Calculations on LaAgCdAs2 [P3m1] with SCAN+rVV10 yield a volume of 23.8 Å³ per atom. With SOGGA, we obtain for tetragonal Ga₂MgZr [P4/mmm, tetragonal] a formation energy of -0.50 eV per atom. Calculations on tetragonal ordered NaIn₀.₅Ga₀.₅Se₂ [I-42m, tetragonal] with DFT (r2SCAN) yield a volume of 28.6 Å³ per atom. With PET-OMat-S (machine-learned potential), we obtain for CaAg3Ge [P4mm] a lowest optical phonon at the zone centre (negative if imaginary) of 70.88 cm⁻¹.